O₆PbRu₂Sr (I-42m), (110) plane strained biaxially by -1% | DFT-PBEsol | magnetic moment per atom 0.28 Bohr magnetons per atom